Simulation summary

crystal & space group & system & functional & remark & result \\
\hline
rutile TiO$_{2}$ & - & substitutional Tc on the Ti site, charge -2, spin 3/2, about Cs symmetry, nucleus: Ti with 6 O at 1.87 to 2.02 Å, 3.56 Å from the atom with the most spin & DD-PBE0 on HSE06 geometries & this charge is never the stable one & N↑ − N↓ in the atom's Voronoi cell 0.141 electrons \\
Ge(110) capped by a monolayer of F, one on each topmost Ge & - & etch step (*Ge)GeF3 + H(g) → *Ge• + GeHF3(g) (H• breaking the last Ge-Ge back bond; once the site has reacted with 2 F2), cell area 1.36 nm² & RPBE//r2SCAN+rVV10 & r2SCAN+rVV10 missed its lab check on barriers; a barrierless path may exist; semilocal DFT tends to lower or remove radicals' barriers & reaction barrier with respect to the adsorbed reactant 0.48 eV; transition-state energy vs. reactants at infinite separation 0.52 eV \\
β-Si$_{3}$N$_{4}$(0001) (NH$_{2}$: 6.0 nm⁻², NH: 6.0 nm⁻²) & - & etch step (*N)2(*NH)Si(OCH3) + HCl(g) → (*N)2(*NH)SiCl + CH3OH(g) (HCl replacing OCH3), in-plane cell area of 1.50 nm² & transition-state theory on r2SCAN+rVV10 & this method missed its lab check on barriers; a higher saddle may lie on the way; the saddle may be that of another motion & log base 10 of the number of barrier crossings per second per open site from the gas at 250 °C and 1 Torr -9.6; log base 10 of the number of barrier crossings per second per open site from the gas at 600 °C and 1 Torr -4.3 \\
HCHO(ads) → CH$_{2}$(ads) + O(ads) on Ru(0001) with 1.3 nm⁻² of preadsorbed 1,5-cyclooctadiene & - & 1.59 nm² cell, cod: 1,5-cyclooctadiene & harmonic transition-state theory on optB88-vdW//rev-vdW-DF2 & the same calculation in rev-vdW-DF2 missed its lab check on clean surfaces' barriers & decadic logarithm of the forward rate coefficient in s⁻¹ at 200 °C 4.0; decadic logarithm of the forward rate coefficient in s⁻¹ at 300 °C 5.6; decadic logarithm of the forward rate coefficient in s⁻¹ at 400 °C 6.8; log10 of the reverse rate constant in s⁻¹ at 300 °C, per site at unit coverages -4.0 \\
gaseous SeCl(OtBu) & - & name: (tert-butoxo)chloroselenium & B2GP-PLYP-D3(BJ)//ωB97X-D3(BJ) & not checked against measurements & vertical IP 8.59 eV; adiabatic electron affinity (EA_a) 1.69 eV; vertical detachment energy (VDE) of the anion 3.36 eV \\
the reaction SiClI2* → SiI2* + Cl* on Si-terminated C49-TiSi2(021) (axes a < c < b) & - & - & harmonic transition-state theory on optB88-vdW//rev-vdW-DF2 & the same calculation in rev-vdW-DF2 missed its lab check on barriers; the surface itself rearranges; an adsorbate has partly split & decadic logarithm of the forward rate coefficient in s⁻¹ at 200 °C 7.8; decadic logarithm of the forward rate coefficient in s⁻¹ at 300 °C 8.7; decadic logarithm of the forward rate coefficient in s⁻¹ at 400 °C 9.4 \\
TS of the protolysis Mo(CH$_{3}$O)F$_{5}$(g) + CH$_{3}$OH(g) → Mo(CH$_{3}$O)$_{2}$F$_{4}$(g) + HF(g) & - & on the singlet potential energy surface & ωB97X-D3(BJ) & - & breaking Mo–F bond length 2.37 Å; Mayer bond order of the breaking Mo–F bond 0.41; breaking H–O bond length 1.29 Å; Mayer bond order of the breaking H–O bond 0.33; length of the forming Mo–O bond 2.06 Å; Mo–O Mayer bond order (forming bond) 0.69 \\
amorphous In-Ga-Zn-O (In:Ga:Zn = 2:1:3) & - & Ga atom (bonded to 4 O at 1.82 to 1.87 Å), no defects, quench #5 & HSE06 on r2SCAN geometries & such values missed their lab check; a learned potential made the glass & quadrupole interaction constant C_Q of the ⁷¹Ga nucleus -17.5 MHz \\
tetragonal P42/nmc HfO$_{2}$ with Ca and Ta substituting 3.12% and 6.25% of the cations, respectively & - & stress-free, Hf$_{29}$Ta$_{2}$CaO$_{64}$ SQS supercell, one configuration & r2SCAN+rVV10 & the tetragonal cell is distorted, and is tetragonal only on average & mean Born effective charge on Ta atoms 6.28 e; mean Born effective charge on Hf atoms 5.26 e; mean Born effective charge on Ca atoms 2.51 e; mean Born effective charge on O atoms -2.62 e \\
inward diffusion of F at the Cu(111) surface & - & the most weakly bound atom of an adsorbed layer of 5.9 F atoms/nm² (3 per cell), with the others left on the surface, from its most stable site on the surface to that up to 2.15 Å deep & BEEF-vdW on rescaled rev-vdW-DF2 geometries & not checked against measurements; a lower route may have been missed; the saddle leads to a state with another adatom moved & energy barrier for the entire pathway, neglecting zero-point vibrational energy 2.07 eV \\
Si–Si cleavage step in silicon wet etching by aqueous HF$_{2}$⁻ with NH$_{4}$⁺ (cluster model SiF$_{3}$-SiH$_{3}$) & - & associative route in 1 M pre-associated etchant with 3 extra explicit solvent waters & r2SCAN-D4/SMD//B3LYP-D4 & this method missed its lab check & Gibbs free energy difference ΔG at 25 °C of transition state 1 (Si-F formation accompanied by H transfer) with respect to the sum of the isolated reactants 20.0 kJ/mol; Gibbs free energy of the first intermediate (adduct) relative to the separated reactants at 25 °C -12.4 kJ/mol; free energy of the second transition state (Si–F bond formation and hydrogen transfer) with respect to the isolated reactants at 25 °C 7.5 kJ/mol; ΔG(IM2) relative to isolated reactants (adduct, T = 25 °C) -8.0 kJ/mol; Gibbs energy of the third transition state relative to the separated reactants (Si-Si breaks and H transfer, 25 °C) 40.4 kJ/mol; product-complex free energy at 25 °C, referenced to the free reactants -148.2 kJ/mol \\
the gas-phase ligand exchange Sc(N(CH3)2)3 + Si2H6 → ScH(N(CH3)2)2 + CH3N(CH3)SiH2SiH3 & - & - & PW6B95-D3(BJ)//ωB97X-D3(BJ) & not checked against measurements; the saddle lies below the separated products & enthalpy of activation at 298 K (singlet pathway, from separated reactants) -25.6 kJ/mol \\
OH on the unpassivated, W-terminated (0001) surface of WC & - & coverage 1.14 × 10¹⁴ cm⁻², molecular state & r2SCAN+rVV10 & at best metastable, as a reacted form is lower in r2SCAN+rVV10 & shortest bond length between an O atom of the adsorbate and an W atom of the surface 2.17 Å; largest change in O–H bond distance upon adsorption -0.010 Å \\
α-quartz SiO$_{2}$ & - & complex of substitutional Al on the Si site and substitutional S on the O site, charge +2, spin 1/2, about C1 symmetry, nucleus: S with 1 O at 1.58 Å and 1 Si at 2.35 Å, part of the defect and with the most spin & r2SCAN on HSE06 geometries & - & N↑ − N↓ in the atom's Voronoi cell 0.706 electrons \\
amorphous In-Ga-Zn-O (In:Ga:Zn = 1:2:1) & - & O atom (bonded to 2 In and 1 Ga at 1.90 to 2.17 Å), no defects, quench #7 & HSE06 on r2SCAN geometries & such values missed their lab check; a learned potential made the glass & ¹⁷O C_Q 5.21 MHz \\
adsorbate-free GaN(10$\bar{1}$0) & - & etch step *GaBr + HBr(g) → *GaBr-Br + H (on 1 N), where Br is shared with Ga (HBr splitting its H-Br bond; once the site has reacted with 1 HBr), in-plane cell area of 0.99 nm² & rev-vdW-DF2//r2SCAN+rVV10 & not checked against measurements; a barrierless path may exist; the molecule first splits at other atoms; the saddle may be that of another motion & activation barrier from an intermediate 0.33 eV; relative TS energy (separated reactants = 0) -0.56 eV \\
gaseous RhF2(OH) & - & name: difluoro(hydroxo)rhodium & binary-encounter-Bethe (BEB) theory on G0W0 levels//ωB97X-D3(BJ) & not checked against measurements & σ$_{ion}$ (total, electron impact, 12 eV) 0.0831 Å²; σ$_{ion}$ (total, electron impact, 15 eV) 0.675 Å²; σ$_{ion}$ (total, electron impact, 20 eV) 2.49 Å²; σ$_{ion}$ (total, electron impact, 30 eV) 5.39 Å²; σ$_{ion}$ (total, electron impact, 50 eV) 8.23 Å²; σ$_{ion}$ (total, electron impact, 70 eV) 9.30 Å² \\
cubic BAs & F$\bar{4}$3m & complex of an As-on-B antisite and a B monovacancy, charge -1, atom: As with 3 B at 2.07 Å, 2.0 Å from the defect & r2SCAN ΔSCF & such values missed their lab check; one k-point can split like atoms by about 0.3 eV & As 3d XPS chemical shift relative to the defect-free host -1.77 eV; As 3d initial-state CLS vs. defect-free bulk -1.73 eV; ΔE$_{B}$(As 3d) due to final-state effects (vs. the pristine host) -0.04 eV \\
near-interface V_O–N defect in the o-Hf$_{0.5}$Zr$_{0.5}$O$_{2}$(100)/a-SiO$_{2}$ stack & - & located 0.7 Å inside the orthorhombic Hf$_{0.5}$Zr$_{0.5}$O$_{2}$ layer from interface 1 & r2SCAN & one site in one model; a metastable level in HSE06; the defect moves or rebonds away from this site; includes a wider rearrangement of the stack; the same calculation in HSE06 missed its lab check & CTL (+3/+2) relative to the o-Hf$_{0.5}$Zr$_{0.5}$O$_{2}$ VBM 1.60 eV \\
amorphous In-Ga-Zn oxide (In:Ga:Zn = 1:4:1) & - & O atom (bonded to 1 Ga and 3 Zn at 1.84 to 2.16 Å), defect-free, quenched sample 8 & HSE06 on r2SCAN geometries & such values missed their lab check; a learned potential made the glass; the sign means little, as η is near 1 & ¹⁷O C_Q -3.54 MHz \\
rutile MgF$_{2}$ & - & interstitial Pt & G₀W₀@r2SCAN + r2SCAN relaxation energies & a lower state may be missing; spin-orbit coupling matters here, and is left out; less sure for a partly filled d or f shell; an unsure finite-size correction; the carriers may be the host's own; a charge may not be stable; the host's gap may be too narrow; not converged with the cell's size; not checked against measurements & (+3/+4) defect level above the top of the valence band 2.45 eV \\
dimerized Si(100)-(2×1) with one NH$_{2}$ at the same end of every dimer in the row and one H at the opposite end & - & etch step (*Si)2(*SiH)Si(NH2) + HCl(g) → (*Si)2SiCl(NH2) + *SiH2 (HCl breaking the Si-Si dimer bond), in-plane cell area of 1.18 nm² & r2SCAN+rVV10 & a proton is already shared or passed in the adsorbed state & zero-point contribution to the activation barrier measured from the adsorbed reactant -0.22 eV; ZPE correction to E$_{ads}$ (before reaction) 0.18 eV \\
amorphous Ga-Zn mixed oxide with a molar Ga-to-Zn ratio of 5:1 & - & Zn atom (bonded to 5 O at 1.95 to 2.11 Å), no defects, quench #8 & r2SCAN & such values missed their lab check; a learned potential made the glass; the sign means little, as η is near 1 & C_Q(⁶⁷Zn) -12.5 MHz; EFG asymmetry parameter η 0.99 \\
isolated Ag adatom on an α-Al$_{2}$O$_{3}$(0001) slab hydroxylated to 15.3 bridging OH per nm² & - & - & r2SCAN+rVV10 & - & adatom–O bond length (shortest) at the most stable site 2.33 Å; adatom height at the lowest-energy site, relative to the outermost atom of the clean surface 1.42 Å; q$_{Bader}$ at the most stable adsorption site -0.03 e; absolute Hirshfeld spin moment of the adatom at its most stable site 0.79 μB \\
low-density a-InGaZnO$_{4}$ model with ρ = 5.24 g·cm⁻³ & - & In atom (bonded to 6 O; to 5 O without the defect; 3.41 Å from the defect) at an O vacancy with one H 2.6 Å away (charge -1; as H on metal; the missing O was bonded to 2 In and 2 Zn; the metals nearest to the vacant site are In at 1.6 Å, In at 2.0 Å, Zn at 2.2 Å, Zn at 2.3 Å and Ga at 3.4 Å) & r2SCAN & such values missed their lab check, which had only other elements; a learned potential made the glass; metals trap two of the electrons, and in HSE06 such forms are almost never as stable as charge +1; the sign means little, as η is near 1 & ¹¹⁵In nuclear quadrupole coupling constant (C_Q) -246 MHz; EFG asymmetry parameter η 0.94 \\
1L-NbOI$_{2}$ (NbOI$_{2}$-type) & - & biaxial strain ε = -1%, zero polar displacement, lattice fixed to that of the polar phase & LDA & not checked against measurements; it has no polar well & E − E$_{polar}$ 0.0 meV per 8-atom cell \\
zinc-blende ZnS(110), with one H2S for each top Zn, a third of them split into SH and H & - & band of the Si-S stretch of SH bonded to Si and Zn (one mode per cell) at the reacting site after the step S-H* + SiMe3(NMe2) → S-SiMe3* + HNMe2, 1.2 nm² cell & PBEsol & not checked against measurements; the product may have lower forms & I$_{IR}$ per cell (E ⊥ surface) 12 km/mol \\
bare Ta(110) & - & C atom (in C5H5; bonded to H and 2 C, and to 2 Ta of the surface; one of 4 alike) of the adsorbed product of the step RuCp2 → Ru(C5H5)* + C5H5*, coverage 0.81 per nm² & RPBE ΔSCF on r2SCAN+rVV10 geometries & not checked against measurements; the product may have lower forms & work-function-corrected C 1s BE shift (adsorbate-free surface Φ added) relative to C bonded to H, 2 C and Ru in gas-phase Ru(C5H5)2 -1.23 eV \\
hexagonal Ti$_{5}$Si$_{3}$ & P6$_{3}$/mcm & substitutional Rh on the Si site & RPBE on r2SCAN geometries & not checked against measurements & heat of solution of rhodium (references: bulk Rh and bulk Si) 1.11 eV \\
slab model of the tetragonal Hf$_{0.5}$Zr$_{0.5}$O$_{2}$ (101) surface (P42/nmc, free-standing, 5 cation layers) & - & indices based on a 3.6 × 3.6 × 5.2 Å unit cell, alternating Hf/Zr layers, 1 extra O (peroxo) per 45 Å² on each side & LDA on r2SCAN+rVV10 geometries & not checked against measurements; the bare film is only metastable & E$_{ads}$ per O bound as peroxide (vs. bare film + O$_{2}$, negative if favorable) -0.502 eV \\
cubic Y$_{2}$O$_{3}$ & - & substitutional Al on the Y site, 6-coordinate Y site, mean Y–O bond length 2.28 Å, spin-only moments 1 μB (charge +1) and 0 μB (charge 0) & r2SCAN & this method missed its lab check & (0/+1) defect level above the top of the valence band 0.23 eV; (0/+1) defect level below the bottom of the conduction band 4.44 eV \\
Si on Ga's site with added H near the interface of SiO2 on the polar faces of GaN & - & 3.3 Å into the GaN from interface 1, the Ga face, (0001), of GaN against SiO2 & HSE06 & one site in one model; its depth differs with its charge; not checked against measurements & detachment energy of hydrogen as a free atom, with the charge state staying at +1 0.96 eV \\